Simulation summary

- SrPbBaBN₃ (I4/mmm): WC formation energy from the elements -0.60 eV per atom
- KNa₃Nb₄O₁₂ (potassium sodium niobium oxide) (Im3̄m): HSE06 formation energy from the elements -2.63 eV per atom
- BaLaSiGe (Cmc21): TPSS (remark: doubtful: it includes the strain energy of another functional's geometry) formation energy from the elements -0.71 eV per atom
- Ir-Pd compound Ir₅Pd (P3̄m1): PET-OMAD-S (machine-learned potential) formation energy from the elements 0.03 eV per atom
- Ti-Ir-Zn compound TiIrZn₂ (F4̄3m): r2SCAN+SOC formation energy from the elements -0.46 eV per atom
- Sc₈As₃PSe₄ (R3̄m): SevenNet-0 (machine-learned potential) formation energy from the elements -1.58 eV per atom
- SrAl₂H₂ (strontium aluminum hydride) (P3̄m1): LDA (remark: doubtful: it includes the strain energy of another functional's geometry) formation energy from the elements -0.41 eV per atom
- Zr₃CN₂ (P6̄m2): SCAN (remark: doubtful: it includes the strain energy of another functional's geometry) formation energy from the elements -1.58 eV per atom
- InGaSSe₂ (R3m): r2SCAN+D3(BJ) formation energy from the elements -0.75 eV per atom
- MgOsO₄ (magnesium osmium oxide) (P2/c): MACE-MPA-0 (machine-learned potential) formation energy from the elements -1.72 eV per atom
- Nb-W compound NbW (Amm2): HSE06 (remark: doubtful: it includes the strain energy of another functional's geometry) formation energy from the elements -0.04 eV per atom
- Sr₂Ag₂ZrS₅ (strontium silver zirconium sulfide) (C2/m): r2SCAN formation energy from the elements -1.57 eV per atom
- θ-Al₂O₃ (C2/m): PBEsol formation energy from the elements -3.11 eV per atom [experiment: Al2O3 (α, R-3c): formation enthalpy = -1675.7 kJ/mol, or -3.4735 eV/atom]
- In₂GaTeSe₂ (P3m1): rev-vdW-DF2 formation energy from the elements -0.41 eV per atom
- Ca₂RuH₆ (calcium ruthenium hydride) (Fm3̄m): PBEsol formation energy from the elements -0.67 eV per atom
- BaLa₂O₂ (barium lanthanum oxide) (I4/mmm): r2SCAN formation energy from the elements -2.46 eV per atom
- As₂Se₃ (C2/m), two-dimensional structure, 1 monolayer: r2SCAN+D3(BJ) formation energy from the elements -0.03 eV per atom
- Sr₂Ca₂SnPb₃Te₈ (C2/m): PET-OMAD-S (machine-learned potential) formation energy from the elements -0.98 eV per atom
- Ti-Zn compound Ti₆Zn₇ (R3̄m): r2SCAN (remark: doubtful) formation energy from the elements -0.26 eV per atom
- TaFeGe (P-62m): PBEsol formation energy from the elements -0.37 eV per atom
- Hg2Mg3STe2Se2 (Pm): MACE-MPA-0 (machine-learned potential) formation energy from the elements -0.72 eV per atom
- Mo₂AsP (Pmc2₁): MACE-MPA-0 (machine-learned potential) formation energy from the elements -0.41 eV per atom
- MgZrN2 (Pnma): PET-OMat-S (machine-learned potential) formation energy from the elements -1.42 eV per atom
- MgSbTe₂Br (C2/m): r2SCAN+rVV10 (remark: doubtful: it includes the strain energy of another functional's geometry) formation energy from the elements -0.77 eV per atom
- Hf-Zr-Ru-Co compound HfZrRuCo (F4̄3m): HSE06 (remark: doubtful: it includes the strain energy of another functional's geometry) formation energy from the elements -0.74 eV per atom
- In₂Sb₂Se₃Te₃ (C2/m): PET-OMat-S (machine-learned potential) (remark: doubtful: it includes the strain energy of another functional's geometry) formation energy from the elements -0.26 eV per atom
- PtTeCl₂ (P1̄): rev-vdW-DF2 (remark: doubtful: it includes the strain energy of another functional's geometry) formation energy from the elements -0.52 eV per atom
- Ba₂YInAg₂S₂Se₄ (C2/m): rSCAN (remark: doubtful: it includes the strain energy of another functional's geometry) formation energy from the elements -1.47 eV per atom
- Mo₃CoNi₂Si₃ (molybdenum cobalt nickel silicide) (Imm2): HSE06 (remark: doubtful: it includes the strain energy of another functional's geometry) formation energy from the elements 0.15 eV per atom
- La₂ScAlO₆ (lanthanum scandium aluminum oxide) (R3̄): PBEsol formation energy from the elements -3.53 eV per atom
- V6CoRh (Pm-3): LDA (remark: doubtful: it includes the strain energy of another functional's geometry) formation energy from the elements -0.26 eV per atom
- Zr-Ni-Zn compound Zr₅NiZn₄ (P4/mmm): r2SCAN+rVV10 formation energy from the elements -0.31 eV per atom